Crystal & Symmetry & Functional & Remark & Energy of mixing from AlSeH and AlSH in the P1 structure [meV/atom] \\
\hline
Al$_{2}$SeSH$_{2}$ & P1, no. 1 & DFT-r2SCAN & doubtful: it includes the strain energy of another functional's geometry & 3.601 \\